First-principles data

Calculations on Ca3Sr2P4 (#14) with r²SCAN yield a number of electrons in occupied 3p states per P atom of 4.7 and an occupied P 3p band centre relative to the VBM of -1.71 eV.

Calculations on Sn3InPd12 (#123) with r²SCAN yield a number of electrons in occupied 4d states per Pd atom of 9.4, an occupied Pd 4d band centre relative to EF of -2.58 eV, a number of electrons in occupied 5s states per In atom of 1.1, an occupied In 5s band centre relative to EF of -5.82 eV, a number of electrons in occupied 5p states per In atom of 1.9 and an occupied In 5p band centre relative to EF of -3.57 eV.

With r²SCAN, we obtain for SnTaMg (#129) a number of electrons in occupied 5d states per Ta atom of 4.2, an occupied Ta 5d band centre relative to EF of -1.82 eV, a number of electrons in occupied 5s states per Sn atom of 1.5, an occupied Sn 5s band centre relative to EF of -7.56 eV, a number of electrons in occupied 5p states per Sn atom of 3.5 and an occupied Sn 5p band centre relative to EF of -2.54 eV.

With r²SCAN, we obtain for Ag2CuPd (#51) a number of electrons in occupied 4d states per Pd atom of 9.5, an occupied Pd 4d band centre relative to EF of -2.42 eV, a number of electrons in occupied 3d states per Cu atom of 9.8, an occupied Cu 3d band centre relative to EF of -2.20 eV, a number of electrons in occupied 4d states per Ag atom of 9.9 and an occupied Ag 4d band centre relative to EF of -4.72 eV.

Calculations on NiTa3B3 (#63) with r²SCAN yield a number of electrons in occupied 5d states per Ta atom of 4.0, an occupied Ta 5d band centre relative to EF of -3.11 eV, a number of electrons in occupied 3d states per Ni atom of 8.7, an occupied Ni 3d band centre relative to EF of -2.80 eV, a number of electrons in occupied 2p states per B atom of 2.6 and an occupied B 2p band centre relative to EF of -4.31 eV.

With r²SCAN, we obtain for lithium tantalate (#99) a number of electrons in occupied 5d states per Ta atom of 2.4, an occupied Ta 5d band centre relative to the VBM of -3.89 eV, a number of electrons in occupied 2p states per O atom of 5.0 and an occupied O 2p band centre relative to the VBM of -2.51 eV.

With r²SCAN, we obtain for Ga4ZnSr5 (#123) a number of electrons in occupied 3d states per Zn atom of 10, an occupied Zn 3d band centre relative to EF of -7.18 eV, a number of electrons in occupied 4s states per Ga atom of 1.7, an occupied Ga 4s band centre relative to EF of -5.71 eV, a number of electrons in occupied 4p states per Ga atom of 2.7 and an occupied Ga 4p band centre relative to EF of -1.13 eV.

With r²SCAN, we obtain for BiAg5Sc6 (#71) a number of electrons in occupied 6p states per Bi atom of 4.0 and an occupied Bi 6p band centre relative to EF of -3.54 eV.

With r2SCAN+U, we obtain for Bi2CoPdO6 (P21/c) a number of electrons in occupied 4d states per Pd atom of 8.0, an occupied Pd 4d band centre relative to the VBM of -4.06 eV, a number of electrons in occupied 2p states per O atom of 5.0 and an occupied O 2p band centre relative to the VBM of -3.36 eV.

With r²SCAN, we obtain for RbK2CuF8 (P2/m) a number of electrons in occupied 2p states per F atom of 5.6 and an occupied F 2p band centre relative to the VBM of -1.75 eV.

With r2SCAN+U+rVV10, we obtain for Fe2NaRbI8 (#147) a number of electrons in occupied 4p states per Rb atom of 6.0, an occupied Rb 4p band centre relative to the VBM of -10.30 eV, a number of electrons in occupied 3d states per Fe atom of 6.1, an occupied Fe 3d band centre relative to the VBM of -5.37 eV, a number of electrons in occupied 5p states per I atom of 5.5 and an occupied I 5p band centre relative to the VBM of -1.32 eV.

Calculations on BiSbSe3 (#62) with r2SCAN+rVV10 yield a number of electrons in occupied 4p states per Se atom of 4.5 and an occupied Se 4p band centre relative to the VBM of -2.31 eV.